DFT results

Calculations on ordered Al0.5In0.5B4P3Sb2 (space group No. 6) (+2% axial strain in the [010] direction) with PET-OMat-S (machine-learned potential) yield an energy relative to the unstrained cell of 3.308 meV/atom and a uniaxial stress, positive in tension of 3.238 GPa. Calculations on Cu3Ag3In2 intermetallic (space group No. 166) (+3% (10-10) biaxial strain, out-of-plane dimension fixed) with r2SCAN (remark: doubtful) yield an energy relative to the unstrained cell of 18.43 meV/atom.